{"compound": "CaIn2Te4", "space_group": "I4/m", "method": "PBEsol", "formation energy [eV atom⁻¹]": -0.6}
{"compound": "SiGe3S4", "space_group": "Cm", "method": "vdW-DF3-opt2", "density of states within about 0.4 eV of the Fermi energy [states/eV per atom]": 0.073, "energy of mixing ΔE_mix (reference states: SiS and GeS, both in space group Cmc21) [meV atom⁻¹]": 3.464}
{"compound": "Nb2Tl", "space_group": "I4/mmm", "method": "HISS", "min. optical phonon freq. at Γ (imag. as negative) [cm-1]": 129.9}
{"compound": "Ni3S", "space_group": "Cmcm", "system": "+4.5% (001) biaxial strain", "method": "PBEsol", "min. optical phonon freq. at Γ (imag. as negative) [cm-1]": -61.45}
{"compound": "MgRhPdZn", "space_group": "F-43m", "method": "r2SCAN-L", "cell volume per atom [Å³/atom]": 14}
{"compound": "3R-MoTe2", "space_group": "R3m", "system": "+3% biaxial strain in the (0001) plane, other dimensions held", "method": "r2SCAN+rVV10", "strain energy [meV atom⁻¹]": 21.46, "average of the two in-plane principal stresses (tension taken as positive) [GPa]": 4.302}
{"compound": "Zn2Y2Cu2As3P", "space_group": "Cm", "system": "+2% (001) biaxial strain", "method": "r2SCAN", "strain energy [meV atom⁻¹]": 6.123, "average of the two in-plane principal stresses (tension taken as positive) [GPa]": 2.592}
{"compound": "Ti2CuZn", "space_group": "Cmmm", "method": "PET-OMat-S (machine-learned potential)", "highest zone-center phonon frequency of the computed cell [cm-1]": 260.0}
{"compound": "ScPt2Ga", "space_group": "P63/mmc", "method": "WC", "density of states within about 0.2 eV of the Fermi energy [states/eV per atom]": 0.577}
{"compound": "Nb4B2SnAs", "space_group": "P-6m2", "method": "r2SCAN", "bulk resistivity at room temperature [μΩ cm]": 28}
{"compound": "ZrMo", "space_group": "P4/nmm", "method": "vdW-DF-cx", "remark": "doubtful", "⟨vF⟩ [10⁵ m/s]": 3.876}
{"compound": "Ba2Zn3Sn", "space_group": "Pmm2", "method": "rSCAN", "remark": "doubtful: it includes the strain energy of another functional's geometry", "formation energy [eV atom⁻¹]": -0.4}
{"compound": "SrCa3Cl8", "space_group": "Pm-3m", "method": "PBEsol", "transverse sound velocity vt of the polycrystalline aggregate [km/s]": 2.268, "Debye temperature from elastic constants [K]": 259.4}
{"compound": "Ca2In2S5", "space_group": "P-3m1", "system": "+1.6% biaxial strain in the (0001) plane, other dimensions held", "method": "r2SCAN+D3(BJ)", "strain energy [meV atom⁻¹]": 4.596, "average of the two in-plane principal stresses (tension taken as positive) [GPa]": 1.790}
{"compound": "Sc2HfCdC", "space_group": "P4/mmm", "method": "PET-OMAD-S (machine-learned potential)", "min. optical phonon freq. at Γ (imag. as negative) [cm-1]": 100.5}
{"compound": "TiTaO4", "space_group": "I41md", "method": "N12-SX", "net spin moment [μB per atom]": 0.2}
{"compound": "In2Ga2AsSb3", "space_group": "Pm", "method": "PBEsol", "formation energy [eV atom⁻¹]": -0.1}
{"compound": "Ti3V2WRh3Ga3", "space_group": "Imm2", "method": "r2SCAN", "cell volume per atom [Å³/atom]": 15}
{"compound": "Mn3ZnC", "space_group": "Pm-3m", "system": "ε_biax = +2.4% in the (110) plane, all other strains zero", "method": "PBEsol", "min. optical phonon freq. at Γ (imag. as negative) [cm-1]": 160.4}
{"compound": "MgBe2ZnSe4", "space_group": "P-42m", "method": "HSEsol", "calculated direct band gap [eV]": 3.503, "hole conductivity effective mass (directional harmonic mean) [m_0]": 0.388}
{"compound": "HfSnS4", "space_group": "I-4", "method": "PBEsol", "static dielectric constant": 9}
{"compound": "MgMo2O4", "space_group": "Fd-3m", "system": "at 6 GPa", "method": "HSE06", "density of states within about 0.4 eV of the Fermi energy [states/eV per atom]": 0.324}
{"compound": "GeTi3C3Sn", "space_group": "Amm2", "method": "r2SCAN", "min. optical phonon freq. at Γ (imag. as negative) [cm-1]": 58.85}
{"compound": "Ag2CaSiSSe3", "space_group": "Cm", "method": "r2SCAN", "mean distance d_avg of the 4 nearest atoms from the Ca site [Å]": 2.883}
{"compound": "LaN", "space_group": "P6_3/mmc", "system": "cell parameters taken from YN", "method": "AM05", "calculated band gap [eV]": 0.0}
{"compound": "ScAlO3", "space_group": "P2_1/m", "method": "AM05", "average high-frequency dielectric constant": 3.544, "zero-frequency electronic refractive index (directional average)": 1.883}
{"compound": "MgTiCu4", "space_group": "F-43m", "method": "r2SCAN", "cell volume per atom [Å³/atom]": 14}
{"compound": "KClF2", "space_group": "R-3m", "method": "LDA", "electron effective mass [m_0]": 1.24}
{"compound": "V2AgGa", "space_group": "P4/mmm", "method": "MS-PBEl", "cell volume per atom [Å³/atom]": 14}
{"compound": "SnGeSi6", "space_group": "P3m1", "method": "r2SCAN+SOC", "density of states within about 0.2 eV of the Fermi energy [states/eV per atom]": 0.055}
{"compound": "Sc2ZrZn", "space_group": "P4/mmm", "method": "HSE06", "remark": "doubtful: the average over energy may be far from the value at the Fermi level itself, and can even change the other way", "density of states within about 0.2 eV of the Fermi energy [states/eV per atom]": 0.739}
{"compound": "Mg4GeSn", "space_group": "R-3m", "method": "PET-OMAD-S (machine-learned potential)", "bulk modulus K [GPa]": 45}